Task: estimate the r2SCAN ΔSCF result for an In atom (neighbours O at 2.04, 2.15, 2.16, 2.21 and 2.24 Å; nearest metal Zn at 3.15 Å; 2.49 Å from the defect) at an O vacancy (charge +2; the missing O was bonded to 3 In and 1 Zn; nearest metals Zn at 2.0 Å, In at 2.4 Å, In at 2.5 Å, In at 2.6 Å and In at 3.3 Å) in non-crystalline In-Zn oxide of metal composition In:Zn = 2:1 (remark: not checked against measurements; a learned potential made the glass; without the cell's charged background, about 0.2 eV higher per unit of positive charge).
Answer: core-level In 3d binding-energy shift (relative to its element's mean in the defect-free film) 0.23 eV

Task: estimate the optB88-vdW//rev-vdW-DF2 result for the reaction Ni(iPr-dad)* + O* → Ni* + CH3CH(CH3)NCH(O)CHNCH(CH3)CH3* on Ni(111) (iPr-dad: 1,4-diisopropyl-1,4-diazabutadiene) (remark: the same calculation in rev-vdW-DF2 missed its lab check; the saddle is only one stage's, and another may be higher; DFT didn't follow the whole path).
Answer: activation barrier from the separately adsorbed reactants 1.80 eV

Q: What does ωB97M-V/C-PCM//B3LYP-D4 give for the aqueous cleavage of the Ga-O bond of Ga(OH)2(H2O)-OGa(OH)2(H2O) (a cluster model of Ga2O3) by F⁻ (3 further explicit waters, etchant at 1 mol/L, a path on which the metal first binds the new group) (remark: this method missed its lab check; includes the metal's uptake of water; the metal may hold too few waters; forms with a further bridge, which can be much lower, were left out)?
A: The Gibbs energy of the first transition state relative to the separated reactants (Ga-F forms, 25 °C) is -1.2 kJ/mol.

Task: estimate the PBEsol on r2SCAN geometries result for vacancy-assisted tantalum migration in ruthenium monosilicide [Pm-3m] (on the Si sublattice, in a pair with one Si vacancy) (remark: not checked against measurements; may not be converged with the cell's size).
Answer: solute-vacancy binding energy (positive if they attract) 0.33 eV

Task: estimate the GGA-PBEsol result for gallium antimonide [F-43m] (under uniaxial tension along [110], all other stress components relaxed).
Answer: true tensile stress (at 15% tensile strain) 7.61 GPa, true tensile stress (at 17.5% tensile strain) 7.78 GPa, true tensile stress (at 18.8% tensile strain) 7.88 GPa, true tensile stress (at 20% tensile strain) 7.79 GPa, true tensile stress (at 20.6% tensile strain) 7.70 GPa and true tensile stress (at 21.2% tensile strain) 7.27 GPa

Task: estimate the ωB97X-D3(BJ) result for gaseous YH(NMe2)2 (name: bis(dimethylamido)hydridoyttrium).
Answer: zero-point energy 4.548 eV

Task: estimate the r2SCAN ΔSCF on r2SCAN+rVV10 geometries result for a surface Si atom (bonded to 3 Ge, and to C of the adsorbate; 0.4 Å below the adsorbate-free surface's top heavy atom) beside reacted ZnEt2 (split into C2H5Zn (on Ge) and C2H5 (on Si)) on clean p(2×2)-reconstructed Si0.5Ge0.5(100) surface with asymmetric dimers (areal coverage of 0.82 per square nanometer) (remark: its lab check passed, but had no case like this; one random arrangement of the alloy; other products may be lower).
Answer: core-level Si 2p3/2 binding energy (from the vacuum level of the adsorbate-free surface, calibrated to one measured line) 104.28 eV, core-level Si 2p3/2 binding-energy shift (relative to the substrate's own line) 0.07 eV, initial-state part of the Si 2p3/2 shift (relative to the substrate's own line) -0.08 eV and final-state (screening) part of the Si 2p3/2 shift (relative to the substrate's own line) 0.15 eV

Q: What does HSE06-D3(BJ)//r2SCAN+rVV10 give for the reaction Al(NMe3)* + 3 F* → Al vacancy + AlF3(NMe3)(g) at a top Al atom (originally bonded to 6 F) on α-AlF3(01-12) at its sixfold site (1.92 nm² cell) (remark: not checked against measurements; a state may be metastable)?
A: The desorption energy of the etch product is 4.84 eV.

Q: What does PBE0-D3(BJ)//ωB97X-D3(BJ) give for the gas-phase ligand exchange Al(CH3)2Cl + SiF4 → Al(CH3)ClF + SiF3CH3 (remark: not checked against measurements)?
A: The reaction enthalpy at 298 K is -57.1 kJ/mol.

Q: What does GGA-PBEsol give for the band of the O-H stretch of hydrogen-bonded OH bonded to two Al (3 modes per cell) at the reacting site after the step O-H* + SiCl4 → O-SiCl3* + HCl on hydroxylated α-Al2O3(0001), with 15.3 bridging OH per nm² (1.4 nm² cell) (remark: the product may have lower forms)?
A: The mean length of the stretching bonds is 0.973 Å.

Q: What does binary-encounter-Bethe (BEB) theory on Hartree-Fock orbitals with an ωB97M-V threshold give for gaseous InMe2(OPh) (name: dimethyl(phenoxo)indium) (remark: this method missed its lab check)?
A: The peak total electron-impact ionization cross section is 23.9 Å².

Q: What does DD-PBE0 on HSE06 geometries give for a copper dopant on a zinc site next to a sodium dopant on a zinc site in wurtzite zinc oxide [P6_3mc] (charge -1, spin 1/2, about Cs symmetry, nucleus: Cu with 4 O at 1.86 to 2.00 Å, part of the defect and with the most spin)?
A: The net spin on the atom (in its Voronoi cell) is 0.769 electrons.

Q: What does RPBE//rev-vdW-DF2 give for COOH on Cp-precovered Rh(211) (1.7 Cp/nm²) (slab area 1.78 × 10⁻¹⁴ cm² per cell) (remark: the same calculation in rev-vdW-DF2 missed its lab check on clean surfaces; the search may have missed a lower arrangement of the layer; the clean surface's cell may differ in width)?
A: The change in adsorption energy from the clean surface (positive if weaker) is -0.05 eV.

Q: What does r2SCAN+rVV10 give for the etch step (*Ge)2(*GeH)GeBr + HCl(g) → (*Ge)2GeBrCl + *GeH2 (HCl breaking the Ge-Ge dimer bond) on Ge(100)-(2×1), with one H on each dimer atom (1.28 nm² cell)?
A: The Ge-Cl distance at the transition state (a bond that the reaction forms) is 3.26 Å, the Ge-H distance at the transition state (a bond that the reaction forms) is 1.79 Å, the Cl-H distance at the transition state (a bond that the reaction breaks) is 1.92 Å, the Ge-Ge distance at the transition state (a bond that the reaction breaks) is 3.11 Å and the lower bound on the transition state's imaginary frequency is 679 cm-1.

Q: What does r²SCAN give for P at the Σ27(115)[1-10] STGB in fcc Cu (solute on the Cu site 3.1 Å away from the interface plane, boundary area of 1.00 nm² per solute atom) (remark: this method missed its lab check)?
A: The segregation energy from a substitutional site in bulk Cu (negative if bound) is -0.25 eV.

Q: What does PBEsol on rescaled r2SCAN geometries give for an additional B atom in a-Ti42Si8N50 (in one cell, at the highest saddle of the easiest endless path, with nearby atoms N 1.39, Si 1.90, Si 2.14, Ti 2.15 Å away, without zero-point energy) (remark: not checked against measurements; a cell of the glass isn't fully settled; the settled glass's own saddles weren't calculated, which makes the barrier unsure; for H in metallic glasses such barriers are mostly above the measured ones; a learned potential made the glass)?
A: The activation energy of permeation (per atom, from α-rhombohedral B) is 1.89 eV.